Computed values

Calculations on Cr2TbKO8 (P2_12_12_1, no. 19) with r2SCAN meta-GGA yield a K-site Vzz of 1.78 ×10²¹ V/m², a K quadrupolar asymmetry parameter ηQ of 0.53, an unsigned quadrupole coupling constant (QCC) of K of 2.60 MHz and a max. NQR freq. (K) of 1.36 MHz.

With r2SCAN meta-GGA, we obtain for Ga9Co3Nd2 (Cmcm, no. 63) an average Bader volume of Nd of 18.6 Å3, an average Bader volume of Co of 14.5 Å3 and an average Bader volume of Ga of 15.9 Å3.

With r2SCAN meta-GGA, we obtain for Zn4Au3Co (P4/mmm, no. 123) a logarithmic volume derivative of the magnetic moment of 1.00 and an inverse volume compressibility of 134 GPa.

Calculations on Y2Pd3AgAl4 (P-4m2) with r2SCAN meta-GGA yield an electronic density of states at the Fermi level N(EF) of 0.64 per eV per atom.

With r2SCAN meta-GGA, we obtain for AuPdRhV (P4mm, no. 99) an elastic modulus c11 of 305 GPa, an elastic modulus c12 of 110 GPa, an elastic modulus c13 of 146 GPa, an elastic modulus c33 of 245 GPa, an elastic modulus c44 of 67.8 GPa and an elastic modulus c66 of 32.4 GPa.

With HSE06 hybrid DFT, we obtain for ScCuLa2S5 (Cmc2_1, no. 36) a theoretical Eg (direct) of 1.04 eV and a theoretical electronic band gap Eg with SOC included of 0.90 eV.

With r2SCAN+U+rVV10, we obtain for C8H16Mn3N6O16 (P-1, no. 2) a me* of 8.40 m_e.

Calculations on ordered Rb0.5Na0.5MgAs (P4mm, no. 99) with r2SCAN+rVV10 yield a number of electrons in occupied 4p states per Rb atom of 6.0, a VBM-referenced center of mass of the occupied Rb 4p partial DOS of -11.39 eV, a number of electrons in occupied 4s states per As atom of 1.8, a VBM-referenced center of mass of the occupied As 4s partial DOS of -9.55 eV, a number of electrons in occupied 4p states per As atom of 4.9 and a VBM-referenced center of mass of the occupied As 4p partial DOS of -1.42 eV.

With HSE06 hybrid DFT, we obtain for Bi2InTlLi4 (P4/mmm, no. 123) a theoretical electronic band gap Eg with SOC included of 0.00 eV.

Calculations on K2N3I (P4/mbm, no. 127) with r2SCAN shifted to the HSE06 gap yield a refractive index at 589 nm (E ⊥ c) of 1.88 and a refractive index n in the crystallographic c direction at λ = 589 nm of 1.65.

Calculations on GaPdTi6N2 (Fm-3m, no. 225) with r2SCAN meta-GGA yield a formation energy from the elements of -1.11 eV/atom.

Calculations on CrNaRb2Cl6 (Fm-3m, no. 225) with r2SCAN+U+rVV10 yield an E above hull of 0.0 meV/atom and a mass density of 3.00 g/cm³.

With r2SCAN meta-GGA, we obtain for PdBi2O4 (I4cm, no. 108) a number of electrons in occupied 2p states per O atom of 4.8 and an O 2p-band center vs. EF (occupied states) of -4.94 eV.

With r2SCAN meta-GGA, we obtain for Sc5AsSe5 (C2/m, no. 12) an average net Bader charge per Sc atom of 1.70 e, an average net Bader charge per As atom of -1.81 e and an average net Bader charge per Se atom of -1.34 e.

With r2SCAN+rVV10, we obtain for AlPtSr2 (R3m, no. 160) an interband ε2 at 0.5 eV of 61, an interband ε2 at 0.75 eV of 20, an interband ε2 at 1 eV of 12, an interband ε2 at 1.25 eV of 11, an interband ε2 at 1.5 eV of 11 and an interband ε2 at 2 eV of 6.6.

Calculations on Mo2WTe4Se2 (P3m1, no. 156) with r2SCAN+rVV10 yield an average Bader volume of W of 16.4 Å3, an average Bader volume of Mo of 15.2 Å3, an average Bader volume of Te of 31.0 Å3 and an average Bader volume of Se of 25.7 Å3.

With r2SCAN meta-GGA, we obtain for TaNi2Rh (P4/mmm) a dNN(Ni–Ni) of 2.61 Å and a closest Ta–Rh contact distance of 2.61 Å.

Calculations on Ac3As2Se (Immm, no. 71) with r2SCAN+rVV10 yield an electronic density of states at the Fermi level N(EF) of 0.29 per eV per atom.

Calculations on Ga8CoHo2 (P4/mmm, no. 123) with r2SCAN meta-GGA yield a formation energy from the elements of -0.49 eV/atom.

With r2SCAN shifted to the HSE06 gap, we obtain for PuY2Li3Se6 (C2/m, no. 12) a theoretical offset of the absorption onset above the band gap of 0.38 eV, an absorption threshold for vertical transitions at α = 10 μm⁻¹ of 3.64 eV, a direct absorption coefficient at 589 nm of 0.00 per μm and a η_max of an ideal 0.5 μm thick solar cell (direct transitions only) of 6.9 %.

With r2SCAN+rVV10 shifted to the HSE06 gap, we obtain for OsFr4O4 (I4/m, no. 87) a n(0) of 2.03, a high-frequency relative permittivity of 4.12, a refractive index at a wavelength of 589 nm of 2.11, a Δn(λ → ∞) of 0.119, a birefringence at 589 nm of 0.109 and an absorption threshold for vertical transitions at α = 1 μm⁻¹ of 2.83 eV.

With r2SCAN meta-GGA, we obtain for In2Pt3Ge (Cmcm, no. 63) a σ_abs/V for a small spherical nanoparticle in water at λ = 400–700 nm of 17 μm²/μm³ and a σ_abs/V for a small spherical nanoparticle in water at λ = 700–1350 nm of 6.2 μm²/μm³.

Calculations on C15H11Cl2NO4 (P-1) with r2SCAN+rVV10 yield an average net Bader charge per C atom of 0.12 e, an average net Bader charge per H atom of 0.15 e, an average net Bader charge per O atom of -0.84 e, an average net Bader charge per N atom of 0.37 e and an average net Bader charge per Cl atom of -0.24 e.

With HSE06 hybrid DFT, we obtain for V4AgS8 (C2/m, no. 12) a theoretical Eg (direct) of 0.05 eV.